Simulation summary

Within r²SCAN, a vanadium-for-boron substitution in cubic boron nitride (charge +2, atom: B with 4 N at 1.53 to 1.59 Å, 2.6 Å from the defect) is found to have a Bader charge of B (ground state) of 2.20 e and a change in the Bader charge of B (from the perfect crystal) of 0.01 e.